Simulation summary

## amorphous SiO2 with 4.1 OH per nm², surface O atom (bonded to Si, and to Si of the adsorbate; 0.4 Å below the adsorbate-free surface's top heavy atom) beside the adsorbed product of the step O-SiMe(OMe)2* + H2O → O-SiMe(OH)(OMe)* + MeOH (earlier: SiMe(OMe)3 binds at O-H and loses OMe as MeOH), coverage 0.69 per nm²
HSE06 ΔSCF on r2SCAN+rVV10 geometries results
remark: its lab check passed, but had no case like this; one small patch, and a learned potential made the glass; the surface is metastable, as it has a lower form; the product may have lower forms
binding energy E_b of the oxygen 1s level with respect to the vacuum level of the surface without adsorbates (calibrated to one measured line): 537.93 eV
O 1s core-level shift with respect to the substrate line: -0.24 eV